Co₇Ge₃Si [P6̄m2] was studied in SevenNet-l3i5 (machine-learned potential), where its Voigt–Reuss–Hill shear modulus equals 43.64 GPa, its Hill Young's modulus EH equals 120.5 GPa, its C11 equals 258.8 GPa, its C12 equals 198.4 GPa, its C13 equals 82.74 GPa and its C33 equals 281.3 GPa.

AsGeLa₄Te₂ [P2/m] (+0.5% equibiaxial strain in (010)) was studied in HSE06 hybrid DFT, where its cell volume per atom equals 32.2 Å³/atom.